First-principles data

| Compound | Case | Functional | Remark | Bader charge of reacting H (TS) [e] | Bader charge of reacting Si (TS) [e] | Bader charge of reacting N (TS) [e] |
|---|---|---|---|---|---|---|
| hydroxylated monoclinic HfO2(-111), with 2.3 terminal OH and 2.3 bridging OH per nm² | reaction O-H* + SiH2(NEt2)2 → O-SiH2(NEt2)* + HNEt2 (first ligand exchange), 1.31 nm² cell | r²SCAN+rVV10 | the reference surface relaxed to a lower form | 0.58 | 3.08 | -1.42 |